First-principles data

## SrEuAsBr (R3m)
r2SCAN+rVV10 results
ΔEf: -1.83 eV/atom

## CaY2Sc (P4/mmm)
r2SCAN results
Ca-site Vzz: -1.00 ×10²¹ V/m²
EFG asymmetry parameter η at the Ca site: 0.00
magnitude of the Ca quadrupole coupling constant: 0.986 MHz
highest nuclear quadrupole resonance frequency of calcium: 0.211 MHz
Y-site Vzz: -0.35 ×10²¹ V/m²
EFG asymmetry parameter η at the Y site: 0.00

## LiCa2Mn2Si5O14(OH) (P-1)
r2SCAN+U shifted to the HSE06 gap results
n(0): 1.66
high-frequency relative permittivity: 2.76
index of refraction n for 589 nm light: 1.68
double refraction at long wavelengths: 0.021
Δn(589 nm): 0.022
Abbe value: 65
measured: refractive index = 1.645 (lithiomarsturite, at 589 nm, least principal value)

## Sc6Ni5 (Immm)
r2SCAN results
average volume per atom: 16.7 Å³/atom